* Fe7Rh [P4/mmm]: r2SCAN largest local moment 2.96 μ_B, μ0M 2.40 T, Fermi-level spin polarization magnitude 63 %, energy of the lowest non-ferromagnetic order relative to the ferromagnetic state 110 meV per magnetic atom